Computed values

With PET-OMAD-S+D3(BJ) (machine-learned potential), we obtain for BaMg2Bi2 (space group P-3m1, #164) ((0001) biaxial strain, ε = -1.5%) an energy relative to the unstrained cell of 3.149 meV/atom and a mean in-plane stress, positive in tension of -1.039 GPa.
With r2SCAN, we obtain for CaCo2O4 (space group Fd-3m, #227) a computed band gap of 1.68 eV.
Calculations on Pt2NCl (space group P-4m2, #115) with PBEsol yield a lattice constant a of 3.031 Å, a lattice constant c of 6.534 Å, a density of 12.16 g/cm³ and a mean distance to the nearest neighbour of 2.122 Å.
Calculations on Sr3VCr2O9 (space group P63/mmc) with PBE+U yield a computed gap between filled and empty bands at the mesh's k-points, which can be wider than the band gap (0 if under 0.1 eV) of 0.24 eV.
Calculations on Ag2Cl3 (space group R-3c, #167) with LDA yield a volume of 20.9 Å³ per atom.
Calculations on WPO5 (space group Pnma, #62) (under uniaxial strain of -1% in the [010] direction) with PBEsol yield a longest distance from O to its first shell of neighbours of 1.857 Å and a mean transverse strain of 0.356 %.
Calculations on ZrTa3Si4 (space group Pmm2) with PBEsol yield a density of states within about 0.2 eV of the Fermi level of 0.436 states/eV per atom.
With PBEsol, we obtain for AgCuAl2 (space group Imm2) a density of states within about 0.2 eV of the Fermi level of 0.256 states/eV per atom, a mean Fermi velocity of 8.952 10⁵ m/s, a Drude plasma energy (mean over directions) of 6.589 eV and a resistivity times mean free path, ρλ (mean over directions) of 12.11 10⁻¹⁶ Ω m².